Computed values

Calculations on the reaction CH3CNCH3* + O* → CH3NCCH2* + OH* on the Ru(10-11) surface with optB88-vdW//rev-vdW-DF2 (remark: not checked against measurements) yield an energy of reaction with all species adsorbed separately of 0.35 eV.